Computed values

- free-standing HfO2 slab (parent phase: non-polar orthorhombic Pbcn, orientation: (010), cation layers: 6), H2O adsorbed on both surfaces at 1 per 25 Å² each, indexed to lattice parameters 4.9, 5.7 and 5.2 Å: LDA on r2SCAN+rVV10 geometries (remark: the same calculation in r2SCAN+rVV10 missed its lab check; it may have no barrier to the lower form; only metastable) surface energy per unit area (mean of both faces, relative to the crystal and free H2O at 0 K) 0.48 J m-2, total-energy change on adsorption per H2O added to the pristine slab (negative if stabilizing) -1.812 eV
- reaction in which ClO⁻ in water oxidizes the silicon–silicon bond of the Si model cluster SiH2F-SiH3, 3 additional explicit water molecules, 1 M etchant, stepwise oxidation: r2SCAN-D4/SMD//B3LYP-D4 (remark: this method missed its lab check) ΔG of the reactant complex vs. separated reactants (25 °C) 34.8 kJ/mol, free energy ΔG of the reaction intermediate referenced to infinitely separated reactants (adduct, 25 °C) -10.1 kJ/mol, Gibbs energy of the second transition state relative to the separated reactants (Si-O forms, Si-Si breaks and O-Cl breaks, 25 °C) -8.6 kJ/mol, relative Gibbs energy of the post-reaction complex (25 °C, separated reactants as zero) -480.0 kJ/mol
- zinc-blende GaAs [F-43m], Mg(Ga)-Te(As) complex, charge 0, atom: Te with 3 Ga at 2.65 Å and 1 Mg at 2.75 Å, part of the defect: PBEsol ΔSCF on r2SCAN geometries (remark: such values missed their lab check, which had only other elements; one k-point can split like atoms by about 0.3 eV) Te 3d core-level binding energy shift relative to substitutional Te on the As site in charge state +1 -0.44 eV
- amorphous In-Ga-Zn-O (In:Ga:Zn = 3:1:1), O atom (bonded to 3 In and 1 Zn; 2.81 Å from the defect) at an O vacancy (charge 0; the missing O was bonded to 2 In, 1 Ga and 1 Zn; nearest metals Ga at 1.4 Å, In at 2.0 Å, In at 2.2 Å, Zn at 2.6 Å and Ga at 3.2 Å): r2SCAN meta-GGA (remark: such values missed their lab check; a learned potential made the glass; it may ionize in a larger cell) electric quadrupole coupling constant C_Q of the O-17 nucleus -2.28 MHz, asymmetry parameter of the nuclear quadrupole interaction 0.43
- reaction Rh(EtCp)(cod)* → Rh(cod)* + (EtCp)* on Rh(211) precovered with 7.9 O per nm², 1.78 nm² cell, cod: 1,5-cyclooctadiene: harmonic transition-state theory on rev-vdW-DF2 (remark: this method missed its lab check on clean surfaces' barriers; any barrier to entering the layer is left out; may be too fast, as any rise to the separated fragments isn't counted) log10 of the reactive sticking probability at 300 °C, assuming no blocking by the layer -1.2
- indium zinc oxide (amorphous, 5 In per 1 Zn), O atom (bonded to 3 In and 1 Zn; to 4 In and 1 Zn without the defect; 3.41 Å from the defect) at interstitial H (charge -1; as a hydroxyl; nearest metals In at 2.6 Å, In at 2.7 Å, In at 2.7 Å, In at 3.0 Å and In at 3.1 Å): LAK on r2SCAN geometries (remark: such values missed their lab check; a learned potential made the glass; it may ionize in a larger cell; metals trap two of the electrons, and in HSE06 such forms are almost never as stable as charge +1; includes a lasting rearrangement of the glass) electric quadrupole coupling constant C_Q of the O-17 nucleus 3.10 MHz
- C substituting for O, with H added, near the a-SiO2/a-InGaZnO4 interface, distance from interface 2 into the amorphous InGaZnO4: 2.5 Å: HSE06 hybrid DFT (remark: one site in one model; the passivant doesn't stay bonded at the defect) net spin moment, q = +7 0.00 μ_B
- gas-phase ligand exchange Pt(CH3)3Cp + Si2H6 → PtH(CH3)2Cp + CH3SiH2SiH3: r2SCAN-D4 on a saddle from the learned potential OrbMol-v2 (remark: not checked against measurements; DFT didn't confirm this saddle) electronic energy change from the separated reactants to the transition structure on the singlet potential energy surface 137.1 kJ/mol
- 4H-SiC [P63mc], Mg on Si's site next to Sc on Si's site, 4H polytype, charge +1, spin 2, on the hexagonal site of Si and the quasi-cubic site of Si, about Cs symmetry, nucleus: Sc with 5 C at 2.09 to 2.87 Å, part of the defect, 2.16 Å from the atom with the most spin: PBEsol on HSE06 geometries (remark: not checked against measurements; the ground state is unsure; not a gapped ground state in this method; the sign means little, as η is near 1) nuclear quadrupole coupling constant of ⁴⁵Sc 16.2 MHz
- gallium zinc oxide (amorphous, 2 Ga per 1 Zn), O atom (bonded to 2 Ga and 1 Zn; 3.09 Å from the defect) at an O vacancy (charge 0; the missing O was bonded to 3 Ga; nearest metals Ga at 1.4 Å, Ga at 1.9 Å, Ga at 2.7 Å, Zn at 3.2 Å and Ga at 3.5 Å): HSE06 on r2SCAN geometries (remark: such values missed their lab check; a learned potential made the glass) electric quadrupole coupling constant C_Q of the O-17 nucleus 5.23 MHz
- a Si vacancy near the interface of SiO2 on Si(111), 0.7 Å into the Si from interface 2, at a site bonded to 1 O + 3 Si: r2SCAN meta-GGA (remark: one site in one model; one charge is only metastable; a lower electronic state wasn't relaxed; a nearby site is lower; a lower state of another sort isn't counted; the defect moves or rebonds away from this site; the same calculation in HSE06 missed its lab check) thermodynamic transition level ε(+2/+1) relative to the Si valence band maximum -0.18 eV
- wurtzite GaN, Be(Ga)-Ca(Ga) complex, total spin moment of 0 μB in the 0 charge state and 1 μB in the -1 charge state: HISS (remark: one vibration describes it poorly; from an extrapolated curve; such values missed their lab check) dimensionless Huang–Rhys coupling constant S for the defect relaxing in charge state 0 from its charge -1 geometry 36, dimensionless Huang–Rhys coupling constant S for the defect relaxing in charge state -1 from its charge 0 geometry 68
- W [Im-3m], randomly placed F atoms on W sites, 12.0 per 100 lattice sites: DFT (PBEsol) (remark: the lattice partly rebuilt itself on relaxing) typical dNN(F–F) 2.28 angstrom, typical nearest-neighbor distance from F to W 2.13 angstrom, typical dNN(W–W) 2.65 angstrom
- clean Ge(001)-(2×1) apart from the reaction site, reaction SiHCl2* → SiHCl* + Cl* (decomposition of an adsorbed fragment; the group's Cl moves to a surface Ge atom that is bonded to its site, and its Si atom bonds to a surface Ge atom that is bonded to its site) at neighbouring atoms of two dimers in one row (Ge-SiHCl2 and Ge-H), A = 2.56 nm² per surface cell: transition-state theory on RPBE//r2SCAN+rVV10 (remark: r2SCAN+rVV10 missed its lab check on barriers; a state with two lone dangling bonds may have a lower, spin-polarized form; the reference surface relaxed to a lower form) log10(k/s⁻¹) at 300 °C 4.9, log10(k/s⁻¹) at 400 °C 6.0, log10(k/s⁻¹) at 500 °C 6.9
- gallium zinc oxide (amorphous, 1 Ga per 5 Zn), Zn atom (bonded to 4 O; 3.68 Å from the defect) at an O vacancy holding one H (charge +1; as H on metal; the missing O was bonded to 1 Ga and 3 Zn; nearest metals Zn at 1.7 Å, Zn at 2.1 Å, Zn at 2.2 Å, Ga at 3.0 Å and Zn at 3.4 Å): r2SCAN meta-GGA (remark: not checked against measurements; a learned potential made the glass; without the cell's charged background, about 0.2 eV higher per unit of positive charge; with the core hole its sign may differ) initial-state ΔBE(Zn 1s) vs. the Zn mean in the defect-free film 0.41 eV, initial-state Zn 1s core-level binding energy shift relative to the same atom in the defect-free structure 0.06 eV
- amorphous In-Ga-Zn-O (In:Ga:Zn = 2:1:2), O atom (bonded to 2 In, 1 Ga and 1 Zn; 3.36 Å from the defect) at interstitial H (charge +1; as a hydroxyl; nearest metals Ga at 2.4 Å, Zn at 2.4 Å, Ga at 2.9 Å, Zn at 3.0 Å and In at 3.3 Å): HSE06 on r2SCAN geometries (remark: such values missed their lab check; a learned potential made the glass) electric quadrupole coupling constant C_Q of the O-17 nucleus -2.57 MHz